Calculated properties

* thiophene adsorbed on bare α-Al2O3(0001), coverage 0.73 per nm², intact: r²SCAN+rVV10 adsorption-induced deformation energy of the surface 0.27 eV, E(adsorbate in adsorbed geometry) − E(relaxed free adsorbate) 0.03 eV, interaction term of the adsorption energy, with adsorbate and surface in their deformed geometries -1.37 eV, nonlocal vdW term of the adsorption energy -0.34 eV
* tricarbonyl(1,3-cyclohexadiene)ruthenium adsorbed on Si(100)-(2×1), with one H on each dimer atom, coverage 0.85 per nm², intact: r²SCAN+rVV10 adsorption-induced deformation energy of the surface 0.00 eV, E(adsorbate in adsorbed geometry) − E(relaxed free adsorbate) 0.01 eV, interaction term of the adsorption energy, with adsorbate and surface in their deformed geometries -0.47 eV, nonlocal vdW term of the adsorption energy -0.39 eV
* B2H6 adsorbed on the clean RuAl(110) surface, coverage 1.00 per nm², intact: r²SCAN+rVV10 (remark: at best metastable, as a reacted form is lower in r2SCAN+rVV10) adsorption-induced deformation energy of the surface 0.26 eV, E(adsorbate in adsorbed geometry) − E(relaxed free adsorbate) 0.10 eV, interaction term of the adsorption energy, with adsorbate and surface in their deformed geometries -1.05 eV, nonlocal vdW term of the adsorption energy -0.22 eV
* POCl3 on the bare copper (111) surface, coverage 1.14 per nm², intact: r²SCAN+rVV10 (remark: at best metastable, as a reacted form is lower in r2SCAN+rVV10) adsorption-induced deformation energy of the surface 0.03 eV, E(adsorbate in adsorbed geometry) − E(relaxed free adsorbate) 0.02 eV, interaction term of the adsorption energy, with adsorbate and surface in their deformed geometries -0.64 eV, nonlocal vdW term of the adsorption energy -0.38 eV, ZPE change on adsorption 0.01 eV, ω_max of the adsorbate (harmonic) 1235 1/cm